DFT results

r2SCAN molecular dynamics run on BN, recoiling N atom, hexagonal BN structure, bonded to 3 B, 192-atom cell at 0 K, at r2SCAN+rVV10's lattice, kicked along [1 -0.27 -0.73 -0.74], 64° from pointing at a bonded neighbour, on a line that passes 0.7 Å from the B atom 4.0 Å ahead, one trajectory after a recoil of 29.7 eV finished: PKA kinetic energy at t = 26.34 fs = 1.50 eV, PKA kinetic energy at t = 40.08 fs = 2.01 eV, PKA kinetic energy at t = 58.44 fs = 0.37 eV, PKA kinetic energy at t = 87.14 fs = 0.05 eV, PKA kinetic energy at t = 130.48 fs = 0.02 eV, PKA kinetic energy at t = 195.22 fs = 0.13 eV
r2SCAN molecular dynamics run on ordered In0.5Ga0.5As, Ga recoil, CuAu-ordered zinc blende, 4 As nearest neighbours, 144-atom supercell at 0 K, recoil along [-0.75 1 0.93], 65° from the nearest bond direction, impact parameter 2.0 Å to the In atom 3.6 Å ahead, single trajectory, 8.29 eV recoil energy finished: PKA kinetic energy at t = 58.42 fs = 3.34 eV, PKA kinetic energy at t = 89.14 fs = 1.50 eV, PKA kinetic energy at t = 135.65 fs = 0.63 eV, PKA kinetic energy at t = 195.65 fs = 0.31 eV, PKA kinetic energy at t = 293.15 fs = 0.09 eV, PKA kinetic energy at t = 435.65 fs = 0.01 eV
r2SCAN molecular dynamics run on GaP (F-43m, cubic), P recoil, one 20.6 eV recoil event along [-0.08 -1 -0.75] in a 144-atom cell at 0 K, 4-fold coordinated by Ga, launched 33° from the vector to a bonded neighbour, initial line of flight passing 0.6 Å from the P atom 3.8 Å ahead finished: PKA kinetic energy at t = 435.67 fs = 0.63 eV, PKA kinetic energy at t = 654.67 fs = 0.12 eV, PKA kinetic energy at t = 977.89 fs = 0.11 eV
r2SCAN molecular dynamics run on ZnGaInO4, O recoil, layered, Ga/Zn-ordered structure, axes b < a < c, bonded to 3 In and 1 Zn, 182-atom cell at 0 K, kicked along [-0.12 -1 0.98], 48° from pointing at a bonded neighbour, on a line that passes 0.6 Å from the Ga atom 4.5 Å ahead, one trajectory after a recoil of 15.7 eV (remark: may be off, as a trajectory didn't conserve energy well) finished: PKA kinetic energy at t = 28.19 fs = 3.21 eV, PKA kinetic energy at t = 41.06 fs = 1.09 eV, PKA kinetic energy at t = 62.84 fs = 0.16 eV, PKA kinetic energy at t = 93.63 fs = 0.06 eV, PKA kinetic energy at t = 138.73 fs = 0.04 eV, PKA kinetic energy at t = 209.39 fs = 0.04 eV